First-principles data

r²SCAN run on ordered NiIn₀.₅Al₀.₅ in P6₃/mmc, No. 194 finished: magnitude of the In quadrupole coupling constant = 134 MHz, highest In NQR frequency = 22.3 MHz, EFG tensor eigenvalue V_zz for Al = 4.61 ×10²¹ V/m², (V_xx − V_yy)/V_zz at the Al site = 0.00, magnitude of the Al quadrupole coupling constant = 16.3 MHz, highest Al NQR frequency = 4.90 MHz